Computed values

We ran PBE+U on Gd$_{2}$GeAs$_{2}$ [Ibam] and found that its largest on-site spin moment is 6.910 μ_B.

We ran rev-vdW-DF2 on Zr$_{2}$PO [R-3m] (at p = 7.5 GPa) and found that its D(E) averaged from about 0.2 eV below to about 0.2 eV above E$_{F}$ is 0.531 states/eV per atom and its average Fermi velocity is 5.354 10⁵ m/s.